First-principles data

Task: estimate the r2SCAN result for Gd3Pt2Si4 [C2/m].
Answer: mean Bader effective charge QB of Gd 1.66 e, mean Bader effective charge QB of Pt -2.09 e and mean Bader effective charge QB of Si -0.20 e

Task: estimate the r2SCAN result for Hg2 O7 P1 V1 [Cm].
Answer: mean Bader effective charge QB of Hg 1.26 e, mean Bader effective charge QB of V 2.28 e, mean Bader effective charge QB of P 3.87 e and mean Bader effective charge QB of O -1.24 e

Task: estimate the r2SCAN result for Hf1 Sc3 Zr2 [Pmmn].
Answer: mean Bader effective charge QB of Sc 0.94 e, mean Bader effective charge QB of Hf -1.47 e and mean Bader effective charge QB of Zr -0.68 e

Q: What does r2SCAN give for ZnInGaS4 [I-4]?
A: The mean Bader effective charge QB of Zn is 0.96 e, the mean Bader effective charge QB of In is 1.36 e, the mean Bader effective charge QB of Ga is 1.32 e and the mean Bader effective charge QB of S is -0.91 e.

Q: What does r2SCAN give for I4 O20 Rb2 U3 [P-1]?
A: The mean Bader effective charge QB of Rb is 0.91 e, the mean Bader effective charge QB of U is 3.06 e, the mean Bader effective charge QB of I is 2.72 e and the mean Bader effective charge QB of O is -1.09 e.

Q: What does r2SCAN give for Ni4 P4 Ti1 Zr2 [Pm]?
A: The mean Bader effective charge QB of Zr is 1.64 e, the mean Bader effective charge QB of Ti is 1.49 e, the mean Bader effective charge QB of Ni is -0.12 e and the mean Bader effective charge QB of P is -1.08 e.

Task: estimate the r2SCAN result for La2Ru2Zn2C [C2/m].
Answer: mean Bader effective charge QB of La 1.47 e, mean Bader effective charge QB of Ru -0.48 e, mean Bader effective charge QB of Zn -0.44 e and mean Bader effective charge QB of C -1.09 e

Task: estimate the r2SCAN result for LaCrSe3 [Pnma].
Answer: mean Bader effective charge QB of La 1.84 e, mean Bader effective charge QB of Cr 1.26 e and mean Bader effective charge QB of Se -1.03 e